Calculated properties

amorphous In-Ga-Zn-O (In:Ga:Zn = 1:2:1), Ga atom (with a share of the trapped electrons; neighbours O at 1.96, 1.98 and 2.01 Å; H at 1.76 Å; nearest metal Ga at 2.43 Å; 1.36 Å from the defect) at an O vacancy holding one H (charge -1; as H on metal; the missing O was bonded to 2 Ga and 1 Zn; nearest metals Ga at 1.4 Å, Ga at 2.1 Å, Zn at 2.6 Å, Ga at 2.9 Å and Ga at 3.1 Å) | LAK on r2SCAN geometries (remark: such values missed their lab check; a learned potential made the glass; it may ionize in a larger cell; metals trap two of the electrons, and in HSE06 such forms are almost never as stable as charge +1) | C_Q(⁷¹Ga) 15.4 MHz | electric field gradient asymmetry parameter 0.66
rutile TiO$_2$, Ni$_{Ti}$ defect, charge +2, spin 1, about Cs symmetry, nucleus: O with 1 Ni at 1.86 Å and 2 Ti at 2.20 to 2.22 Å, with the most spin, mean of 2 alike | HSE06 (remark: a lower, rearranged state exists; the ground state is unsure) | isotropic part of the ¹⁷O hyperfine tensor -27.9 MHz | uniaxial hyperfine constant b of the oxygen-17 nucleus (A∥ = a + 2b) -65.6 MHz | ¹⁷O C$_Q$ -12.2 MHz | asymmetry parameter η 0.76 | net spin within the atom's Voronoi cell 0.910 electrons | s contribution to the site's PAW-sphere spin magnetisation 0.013 electrons
gaseous BMeF2, name: difluoro(methyl)borane | binary-encounter-Bethe (BEB) theory on G0W0 levels//ωB97X-D3(BJ) (remark: not checked against measurements) | energy of the electron-impact ionisation cross-section maximum 98 eV
gaseous CoCl(OH), name: chloro(hydroxo)cobalt | binary-encounter-Bethe (BEB) theory on G0W0 levels//ωB97X-D3(BJ) (remark: not checked against measurements) | Maxwellian EII rate coefficient at kT_e = 2 eV 1.4e-16 m³/s | Maxwellian EII rate coefficient at kT_e = 3 eV 1.4e-15 m³/s | Maxwellian EII rate coefficient at kT_e = 5 eV 9.9e-15 m³/s | Maxwellian EII rate coefficient at kT_e = 10 eV 5.4e-14 m³/s
NbLiO$_3$ [R3c], LiNbO$_3$ prototype, isotropic in-plane tensile strain in (11-20), out-of-plane dimension relaxed | r2SCAN (remark: past the first instability in r2SCAN) | dilatation (V − V$_0$)/V$_0$ at ε$_{biaxial}$ = 8% 12.4 % | dilatation (V − V$_0$)/V$_0$ at ε$_{biaxial}$ = 10% 15.8 % | dilatation (V − V$_0$)/V$_0$ at ε$_{biaxial}$ = 12% 18.6 % | dilatation (V − V$_0$)/V$_0$ at ε$_{biaxial}$ = 13.3% 20.4 % | dilatation (V − V$_0$)/V$_0$ at ε$_{biaxial}$ = 14% 21.4 % | dilatation (V − V$_0$)/V$_0$ at ε$_{biaxial}$ = 15% 22.7 %
W monomer on Nb(100) | r2SCAN+rVV10 | adatom–surface-atom exchange energy 0.155 eV
interstitially incorporated Pd in amorphous Ru$_{50}$Ti$_{50}$, initially placed in the largest voids and relaxed, averaged over sites | RPBE on r2SCAN geometries (remark: the same calculation in r2SCAN missed its lab check; a learned potential made the glass; single hops understate the barrier to diffusion) | smallest single-jump activation barrier 1.12 eV
dissociation of Rh(acac)(CO)$_2$* into Rh(CO)$_2$* and acac* on Rh(211) holding 11.2 B adatoms per nm², 1.78 nm² cell, acac: acetylacetonate | r2SCAN+rVV10//rev-vdW-DF2 (remark: the same calculation in rev-vdW-DF2 missed its lab check on clean surfaces' barriers; the surface itself rearranges; no saddle, and the path may rise further; the slab's lower magnetic state isn't used) | proposed-path barrier height above the adsorbed initial state 0.76 eV
clean TiN(100) surface, ordered monolayer of the sulfonic acid C18H38O3S (R-SO3H → RSO3* + ½ H2, R = octadecyl), Γ = 3.2 molecules nm⁻², 2/cell | optB88-vdW on rev-vdW-DF2 geometries (remark: not checked against measurements) | monolayer formation energy per molecule from the uncoated substrate and the vapor (negative values favorable) -4.86 eV
OH-terminated α-cristobalite SiO$_2$(101) with 4.9 single Si-OH groups per nm², gain peak (mostly the O-H stretch of hydrogen-bonded OH bonded to Si; the higher in wavenumber of 2 such) in the infrared difference spectrum (after less before, reacting groups only, field normal to the surface, 20 cm-1 line width) of the step Ge-O-H* + HfCl4 → Ge-O-HfCl3* + HCl (earlier: GeCl4 binds at O-H and loses Cl as HCl, then H2O replaces the grafted group's Cl with OH, releasing HCl (three times)), simulation cell of 1.6 nm² | r2SCAN+rVV10 (remark: such values missed their lab check in r2SCAN+rVV10; the product may have lower forms) | harm. freq. 3565 1/cm
Sc(N(CH3)2)3 adsorbed on Al/Sc-terminated Al3Sc(111) precovered with 3.4 CH3CH(CH2)CH3 per nm², A = 2.03 nm² | optB88-vdW//rev-vdW-DF2 (remark: the same calculation in rev-vdW-DF2 missed its lab check on clean surfaces) | surface binding energy of the adsorbate, E$_b$ (negative if bound) -1.08 eV
Zr at the coincidence interface of Ru(0001) with Si-terminated 3C-SiC(111), one solute atom per 0.76 nm², matched at 4:3 surface cells, rotated by 30°, SiC strained by 1.4% and 1.4% | r2SCAN (remark: this method missed its lab check; an idealized interface, with no sites tried inside the SiC; a lower, rearranged form on a fracture surface isn't counted; includes a transfer of charge that parted faces wouldn't have) | solute-induced change in the work of separation per solute atom in the Rice-Wang model, solute on the SiC side after fracture (negative = embrittling) 1.75 eV | ΔW$_{sep}$/A, solute on the SiC fracture surface 0.37 J/m^2
6-atom Mo cluster on the bare α-MoO$_3$(010) surface, lowest-energy isomer identified, without surface reaction | rev-vdW-DF2 (remark: the same calculation in r2SCAN+rVV10 missed its lab check; an atom lies within the surface; includes a change of depth between the clusters; a larger cell may hold a lower, longer shape) | ΔE of fission into supported clusters of size 4 and 2 -1.28 eV
wurtzite AlN [P6$_3$mc], O$_{N}$-Li$_{Al}$, charge +1, spin 1, about Cs symmetry, nucleus: Al with 4 N at 1.87 to 1.89 Å, 1.89 Å from the atom with the most spin, mean of 2 alike, the lower in isotropic coupling's size of 2 such | HSE06 | quadrupole coupling constant C$_Q$(²⁷Al) 3.81 MHz | asymmetry parameter η 0.40 | net spin within the atom's Voronoi cell -0.001 electrons | s contribution to the site's PAW-sphere spin magnetisation -0.003 electrons | site-projected net spin of p character (PAW sphere) -0.005 electrons | integrated d spin density inside the atomic PAW sphere 0.004 electrons
polar orthorhombic Hf$_{0.5}$Zr$_{0.5}$O$_2$(111) thin film (space group Pca2_1) with iridium (111) top and bottom electrodes shorted together, 6 cation planes thick, ordered alloy, fcc Ir strained to fit the film, abrupt single-domain model, polarization counted from cubic fluorite, with 1/2 O added and 1/2 H added for each outermost cation at its top interface, at the bottom electrode | PBEsol on r2SCAN+rVV10 geometries (remark: the same calculation in r2SCAN+rVV10 missed its lab check; includes any change in the interface's bonding) | ferroelectric modulation of the electron barrier height (polarisation away from minus towards the electrode) -0.09 eV
regular arsenic-arsenic bond near the interface of Al$_2$O$_3$ with the arsenic-terminated (001) face of GaAs, 1.5 Å into the GaAs from interface 2, the lower As-terminated (001) face of GaAs against Al2O3, total charge 0, reaction: among the atoms of As-As + H2, a step that breaks As-As, As-H, As-H, O-Al and Al-H and forms As-H, As-H and As-H | RPBE (remark: one path at one site in one model; not checked against measurements) | energy of reaction (final minus initial state) -0.26 eV
NbN [P-6m2], interstitial rhodium (Rh$_{i}$) diffusion | r2SCAN (remark: not checked against measurements) | in-plane migration barrier, (001) plane 2.22 eV | migration energy for three-dimensional diffusion 2.95 eV | highest saddle-point energy along the Rh diffusion path relative to bulk Rh 12.22 eV
ferroelectric orthorhombic HfO$_2$, H$_{i}$-Ti$_{Hf}$, charge -2, spin 1/2, about C1 symmetry, nucleus: O with 1 Ti at 2.12 Å and 3 Hf at 2.13 to 2.23 Å, 2.12 Å from the atom with the most spin | PBEsol on HSE06 geometries (remark: the electron may be partly the host's own) | isotropic part of the ¹⁷O hyperfine tensor 3.45 MHz | uniaxial hyperfine constant b of the oxygen-17 nucleus (A∥ = a + 2b) -1.90 MHz | ¹⁷O C$_Q$ -0.83 MHz | net spin within the atom's Voronoi cell 0.017 electrons
interstitially incorporated Ni in amorphous Y$_2$Si$_2$O$_7$, charge q = 0, average of all cells | HSE06 on r2SCAN geometries (remark: not checked against measurements; a learned potential made the glass; may be too low, as a lower state was found) | migration barrier over 10 Å from the lowest-energy site 1.66 eV
Al3Ir [P63/mmc], free-standing 0.85 nm diameter [2-1-10] nanowire, 16 atoms per repeat, as Al12Ir4 | r2SCAN (remark: not checked against measurements; partly reconstructed from the ideal cut) | E − E$_{bulk}$ per atom at 0 K 0.720 eV/atom | effective surface energy γ$_{eff}$ at 0 K (excess energy per nominal area) 1.61 J/m^2
the reaction HCOOH* → HCO* + OH* on Ir(211) precovered with 1.6 (MeCp) per nm², 1.82 nm² cell | RPBE//rev-vdW-DF2 (remark: the clean surface's cell may differ in width) | transition-state destabilization relative to the clean surface, both energies referenced to the gas (positive = less stable) -0.01 eV
SrO-terminated tetragonal SrTiO$_3$(001), hydroxylated with 3.3 two-Sr-bridging OH and 3.3 lattice OH per nm², with CH$_4$ adsorbed, coverage 0.83 × 10¹⁴ cm⁻², molecular state | r2SCAN+rVV10 (remark: the real surface's reconstruction is left out; the surface is metastable, as it has a lower form) | q$_{ads}$ (Bader, net) -0.02 e | adsorbate-induced shift of the vacuum level -0.02 eV
bixbyite In2O3 [Ia-3], Zn on In's site, C2-symmetric In site, charge +3, 2 unpaired electrons, no free-carrier scattering | HSE06 (partly with r2SCAN force constants) + T-matrix and Boltzmann transport (remark: the same calculation in r2SCAN missed its lab check on dopants that give free carriers; the defect's scattering is probably a little low; leaves out scattering by the defect's spin or reorientation; rough, as an atom is too loosely held to be harmonic) | defect concentration for a 10% reduction in lattice thermal conductivity at 300 K 1.6e+19 cm⁻³ | defect concentration for a 50% reduction in lattice thermal conductivity at 300 K 2.9e+20 cm⁻³
gas-phase ligand exchange TiHCpCl2 + SiH4 → TiH2CpCl + SiH3Cl | ωB97X-D3(BJ) | entropy of reaction at 298 K and 1 bar 20.9 J/(mol K) | change in zero-point energy on reaction -2.5 kJ mol⁻¹
hydroxylated α-Al$_2$O$_3$(0001) slab bearing 15.3 bridging OH per square nanometer of surface, band of the O-H stretch of hydrogen-bonded OH bonded to two Al (the lower in wavenumber of 2 such; one mode per cell) at the reacting site after the step O-SiMe3* + AlMe3 → O-AlMe2* + SiMe4 (earlier: SiMe3(NMe2) binds at O-H and loses NMe2 as HNMe2), simulation cell of 1.4 nm² | rev-vdW-DF2 (remark: not checked against measurements; the product may have lower forms) | integrated IR absorption intensity per cell, polarised along the surface normal 230 km/mol
amorphous In-Ga-Zn oxide (In:Ga:Zn = 3:1:1), O atom (bonded to 2 In and 2 Ga; 1.59 Å from the defect) at an O vacancy (charge +2; the missing O was bonded to 2 In and 1 Ga; nearest metals Ga at 1.7 Å, In at 2.1 Å, In at 2.3 Å, In at 3.2 Å and Ga at 3.3 Å) | LAK on r2SCAN geometries (remark: such values missed their lab check; a learned potential made the glass) | ¹⁷O quadrupolar coupling constant C_Q -2.62 MHz
breakdown of Co(CH$_2$CHCH$_2$)(CO)$_2$ already adsorbed on Co/Si-terminated CoSi$_2$(110) into Co(CO)$_2$* and CH$_2$CHCH$_2$* | optB88-vdW//rev-vdW-DF2 (remark: this method puts whole depositions too far uphill) | reaction energy relative to isolated adsorbed species, without coadsorbate interactions -0.21 eV
4H-SiC [P63mc], S on C's site next to Ti on Si's site, 4H polytype, charge +1, spin 1/2, on the quasi-cubic site of C and the quasi-cubic site of Si, about Cs symmetry, nucleus: C with 3 Si at 1.83 to 1.87 Å and 1 Ti at 1.97 Å, 1.97 Å from the atom with the most spin | r2SCAN on HSE06 geometries (remark: not fully relaxed; in a test radical the isotropic part was over 25% off the all-electron value) | isotropic ¹³C hyperfine coupling constant -10.0 MHz | anisotropic ¹³C HFC A$_{aniso}$ (A∥ = A$_{iso}$ + 2A_aniso) 0.50 MHz
Al [Fm-3m], silver atoms randomly occupying aluminum lattice sites, N$_{defects}$/N$_{sites}$ = 12.0/100 | PBEsol | mass density 3.75 g/cm^3 | volume change relative to the perfect crystal with the same number of lattice sites (uncertainty at least 0.5 percentage points) 0.3 %
elementary step Mo(CO)₆* → Mo(CO)₅* + CO* on Mo(321) at an H precoverage of 10.8 nm⁻², lateral cell area: 1.67 nm² | harmonic transition-state theory on optB88-vdW//rev-vdW-DF2 (remark: the same calculation in rev-vdW-DF2 missed its lab check on clean surfaces' barriers; it may split as it lands; the saddle has no imaginary mode on a rigid slab; may be too fast, as any rise to the separated fragments isn't counted) | log10 k$_{fwd}$ (s⁻¹) at 200 °C 11.9 | log10 k$_{fwd}$ (s⁻¹) at 300 °C 12.0 | log10 k$_{fwd}$ (s⁻¹) at 400 °C 12.1
ScF$_3$(100) (5-fold-coordinated site), ligand transfer F* + In(CH3)3 → CH3* + InF(CH3)2, which hands CH3 to a top Sc atom (originally bonded to 5 F), cell area 1.62 nm² | r2SCAN+rVV10 | ZPE correction to the adsorption energy before reaction 0.03 eV
β-Ga$_2$O$_3$ [C2/m], Sn$_{Ga}$-Ca$_{Ga}$, charge +1, spin 1/2, on the Ga site with 6 O at a mean 2.00 Å and the Ga site with 6 O at a mean 2.00 Å, about C1 symmetry, nucleus: O with 3 Ga at 1.84 to 1.97 Å, 2.78 Å from the atom with the most spin | HSE06 | site-projected net spin of p character (PAW sphere) 0.061 electrons